Computed values

Crystal, Symmetry, Case, Functional, Result, experiment
Ga3AlP3Sb, Pmm2, -, r2SCAN, unit-cell edge length a 3.977 Å; cell parameter along the b axis 3.979 Å; c 11.24 Å; ρ 4.209 g/cm3; mean distance to the closest neighbouring atom 2.413 Å; mean Ga–neighbor distance (4 nearest neighbors) 2.455 Å, -
rhombohedral GeTe, -, +1.6% biaxial strain in the (0001) plane, PBEsol, unit-cell edge length a 4.230 Å; c 10.28 Å, "unstrained GeTe (rhombohedral, R3m): a = 4.164, c = 10.69 Å (298 K, hexagonal axes)"
ordered CdTe₀.₅S₀.₅, No. 115, -, PBE, unit-cell edge length a 4.446 Å; c 6.253 Å, -
Y2Sc3N5, I4/mmm, -, PBEsol, unit-cell edge length a 3.294 Å; c 23.09 Å; ρ 5.072 g/cm3; mean distance to the closest neighbouring atom 2.238 Å; minimum interatomic distance 2.179 Å, -